Simulation summary

## rhombohedral La2MgGeO6 (space group R-3, rhombohedral)
HSE06 results
computed Eg^dir: 6.23 eV
computed band gap including spin-orbit coupling: 6.10 eV
crystal density: 6.69 g/cc
signed distance to the hull of all other phases (positive above): 3 meV atom⁻¹

## rhombohedral Ac2MgTiO6 (space group R-3, rhombohedral)
HSE06 results
computed Eg^dir: 5.01 eV